Simulation summary

DFT-HSE06 gives ZnRbAs (space group #187) a calculated smallest direct gap of 1.087 eV.